With HSE06, we obtain for an O vacancy near the interface of SiO2 on Si(110) (3.5 Å into the amorphous SiO2 from interface 1, at a site bonded to 2 Si) (remark: one site in one model; this method missed its lab check) an a_iso (29Si, atom with the most spin, q = +1) of -1163.4 MHz.
Calculations on V_O near the interfaces of a HfO2/SiO2 bilayer on Si(001) (Si(001)/a-SiO2, lower interface (#4), 0.9 Å into the SiO2, bonded to 2 Si) with HSE06 (remark: one site in one model; this method missed its lab check) yield an a_iso (29Si, atom with the most spin, q = +1) of -393.9 MHz.
With HSE06, we obtain for an O vacancy near the interface of SiO2 on Si0.75Ge0.25(001) at the in-plane lattice constant of Si (4.5 Å from interface 2 in a-SiO2, coordinated by 2 Si) (remark: one site in one model; this method missed its lab check) an a_iso (29Si, atom with the most spin, q = +1) of -1140.9 MHz.